Calculated properties

Crystal; System; Theory; Remark; Result
hydrogen impurity at the CSL Σ9 (221)[1-10] symmetric tilt boundary in fcc rhodium; Γ = 1/0.87 atoms/nm²; r²SCAN; this method missed its lab check; segregation energy from an interstitial site in bulk Rh (negative if bound) (most stable site) -0.34 eV
N at the coincidence interface of Rh(111) with N-terminated TiN(111); substituting on the most open Rh site, one solute atom per 1.00 nm², matched at 16:13 surface cells, rotated by 13.9°, TiN strained by -0.4% and -0.4%; r²SCAN; "not checked against measurements; an idealized interface, with no sites tried inside the TiN; the solute relaxes over 1 Å off that site"; segregation energy from an interstitial site in bulk Rh (negative if bound) 1.12 eV